PtSTe (C2/m, No. 12), neutral Pt on the Te site (Pt_Te), 36-atom cell, μi = μi(pure element) by SOGGA11 (remark: doubtful: it includes the strain energy of another functional's geometry) => defect formation energy 1.35 eV
Al4P2AsSb (I-4, No. 82), neutral Al on the As site (Al_As), 40-atom cell, μi = μi(pure element) by LAK (remark: doubtful: it includes the strain energy of another functional's geometry) => defect formation energy 3.84 eV
GaLa4Sb (C2/c, No. 15), neutral Ga-site vacancy (V_Ga), 24-atom cell, μi = μi(pure element) by DFT-PBEsol => defect formation energy 2.14 eV
Al6Zn2Ni (P31m, No. 157), neutral Ni on the Al site (Ni_Al) (4-fold site), 27-atom cell, μi = μi(pure element) by DFT (LDA) (remark: doubtful: it includes the strain energy of another functional's geometry) => defect formation energy -0.12 eV